| crystal | space group | theory | result |
|---|---|---|---|
| Nb15In | Pm-3m | DFT (r2SCAN) | nearest neighbours (Nb–Nb) 2.80 Å; nearest neighbours (Nb–In) 2.95 Å |
| CaK$_{2}$O$_{6}$Te$_{2}$ | R$\bar{3}$m, rhombohedral | DFT (r2SCAN) | hole mass (in the ab plane) 5.9 m_e; hole mass (along c) 5.0 m_e |
| Ce2AmO6 | P-3m1 | DFT (r2SCAN) | colour CIELAB (L*) 52; colour CIELAB (a*) 2; colour CIELAB (b*) -15; colour CIELAB (C*) 15 |
| AsN | Cm, monoclinic | r2SCAN+rVV10 | bulk modulus 16 GPa |